Computed values

Ni2CuIn (space group I4/mmm)
functional: GGA-PBEsol
electronic DOS in a window of about ±0.2 eV centered on the Fermi energy: 0.371 states/eV per atom
average band velocity magnitude at E_F: 6.544 10⁵ m/s
modulus of rigidity (Hill average): 60.85 GPa
Hill-averaged Young's modulus: 162.7 GPa
elastic constant C11: 223.7 GPa
elastic constant C12: 125.2 GPa

TiSnTe₄ (space group P3m1), biaxially strained by -1.5% in the (0001) plane
functional: HSE
electronic DOS in a window of about ±0.2 eV centered on the Fermi energy: 0.266 states/eV per atom

TiRh₇ (space group Fm3̄m), biaxially strained by +2% in the (001) plane
functional: LDA
electronic DOS in a window of about ±0.2 eV centered on the Fermi energy: 0.873 states/eV per atom
strain-induced change in total energy: 14.69 meV atom⁻¹
avg. in-plane stress (+ = tension): 8.611 GPa

Ba₂PdGa (space group R3m)
functional: r2SCAN+rVV10
electronic DOS in a window of about ±0.2 eV centered on the Fermi energy: 1.077 states/eV per atom
average band velocity magnitude at E_F: 2.868 10⁵ m/s

WRuNi₂ (space group I4̄m2)
functional: TASK
electronic DOS in a window of about ±0.2 eV centered on the Fermi energy: 0.744 states/eV per atom
average band velocity magnitude at E_F: 3.207 10⁵ m/s

TiAuIn2 (space group P4/mmm)
functional: HSE
electronic DOS in a window of about ±0.2 eV centered on the Fermi energy: 0.462 states/eV per atom
average band velocity magnitude at E_F: 5.237 10⁵ m/s
modulus of rigidity (Hill average): 42.83 GPa
Hill-averaged Young's modulus: 113.5 GPa
elastic constant C11: 153.3 GPa
elastic constant C12: 85.70 GPa

TaIrCoNi (space group I4̄m2), using the TaIrPtNi cell parameters
functional: PBEsol+SOC
electronic DOS in a window of about ±0.2 eV centered on the Fermi energy: 1.210 states/eV per atom
largest local magnetic moment (spin contribution): 0.810 Bohr magnetons
highest atom-resolved orbital moment m_L in absolute value: 0.073 Bohr magnetons

CoRh₂Zn (space group P4/mmm)
functional: GGA-PBEsol
electronic DOS in a window of about ±0.2 eV centered on the Fermi energy: 1.275 states/eV per atom
average band velocity magnitude at E_F: 2.410 10⁵ m/s
electron spin polarization in an energy window around E_F: -32.86 %
modulus of rigidity (Hill average): 64.59 GPa
Hill-averaged Young's modulus: 175.7 GPa
largest local magnetic moment (spin contribution): 2.031 Bohr magnetons

TiNbAlC (space group P3̄m1)
functional: optB86b-vdW
electronic DOS in a window of about ±0.2 eV centered on the Fermi energy: 0.311 states/eV per atom

Ti₃InSi₂ (space group P4/mmm), using the Ti₃InAl₂ cell parameters
functional: HISS
electronic DOS in a window of about ±0.2 eV centered on the Fermi energy: 0.360 states/eV per atom

PtAuCuZn (space group Pmmm)
functional: r²SCAN
electronic DOS in a window of about ±0.2 eV centered on the Fermi energy: 0.184 states/eV per atom
average band velocity magnitude at E_F: 7.981 10⁵ m/s
Drude plasma energy ħω_p averaged over directions: 6.069 eV
orientation-averaged ρλ product: 14.62 10⁻¹⁶ Ω m²

NbMoCN (space group R3m)
functional: r2SCAN+rVV10
electronic DOS in a window of about ±0.2 eV centered on the Fermi energy: 0.366 states/eV per atom
average band velocity magnitude at E_F: 5.418 10⁵ m/s